We ran rev-vdW-DF2//r²SCAN+rVV10 on the removal of one surface atom as AlF3(g) on AlN(0001) with 75% of the surface Al atoms terminated by NH2 and 25% by NH3, after adsorption of 4.0 HF/nm² (simulation cell with a 1.00 nm² cross-section parallel to the surface) (remark: not checked against measurements; an upper bound; the polar slab has an unscreened field) and found that its lowest removal energy found among the sites, with any ligands supplied by the surface is 7.95 eV.
We ran rev-vdW-DF2//r²SCAN+rVV10 on the removal of one surface atom as SiI(g) on Si(100)-(2×1):H (one H on each dimer atom) with 1.7 H per nm² replaced by I (simulation cell with a 1.18 nm² cross-section parallel to the surface) (remark: not checked against measurements; an upper bound) and found that its lowest removal energy found among the sites, with any ligands supplied by the surface is 5.98 eV.
When the removal of one surface atom as AlBr2(g) on Br-covered Al(111) at a coverage of 10.9 Br atoms/nm², starting from the clean surface (simulation cell with a 0.83 nm² cross-section parallel to the surface) is calculated with r²SCAN+rVV10 (remark: not checked against measurements; a rebuilt layer, which a real surface needn't reach; an upper bound), the lowest removal energy found among the sites, with any ligands supplied by the surface is 2.25 eV.
We ran rev-vdW-DF2//r²SCAN+rVV10 on the removal of one surface atom as GaF3(g) on GaN(0001) with 75% of the surface Ga atoms terminated by OH and 25% by H2O, after adsorption of 7.6 HF/nm² (simulation cell with a 1.05 nm² cross-section parallel to the surface) (remark: not checked against measurements; a rebuilt layer, which a real surface needn't reach; an upper bound; the polar slab has an unscreened field; the starting surface has a lower form) and found that its lowest removal energy found among the sites, with any ligands supplied by the surface is 2.86 eV.
When the removal of one surface atom as ZnF2(g) on rearranged form of amorphous InGaZnO4 with OH, after replacing 1.7 OH per nm² by F (1.16 nm² cell) is calculated with rev-vdW-DF2//r²SCAN+rVV10 (remark: not checked against measurements; an upper bound; one patch of a glass that a learned potential made), the lowest removal energy found among the sites, with any ligands supplied by the surface is 4.30 eV.
We ran RPBE//r²SCAN+rVV10 on the removal of one surface atom as HfF4(g) on hydroxylated monoclinic HfO2(-111), with 2.3 terminal OH and 2.3 bridging OH per nm², after replacing 3.1 OH per nm² by F (simulation cell with a 1.31 nm² cross-section parallel to the surface) (remark: not checked against measurements; an upper bound) and found that its lowest removal energy found among the sites, with any ligands supplied by the surface is 3.49 eV.
We ran r²SCAN+rVV10 on the removal of one surface atom as InCl3(g) on InP(110) surface carrying 4.1 adsorbed chlorine atoms per nm², with no adsorbates beforehand (simulation cell with a 1.47 nm² cross-section parallel to the surface) (remark: not checked against measurements; a rebuilt layer, which a real surface needn't reach; an upper bound) and found that its lowest removal energy found among the sites, with any ligands supplied by the surface is 4.29 eV.
We ran rev-vdW-DF2//r²SCAN+rVV10 on the removal of one surface atom as CuCl2(g) on Cl-covered Cu(111) at a coverage of 4.6 Cl atoms/nm², starting from the clean surface (simulation cell with a 0.66 nm² cross-section parallel to the surface) (remark: not checked against measurements; an upper bound) and found that its lowest removal energy found among the sites, with any ligands supplied by the surface is 4.35 eV.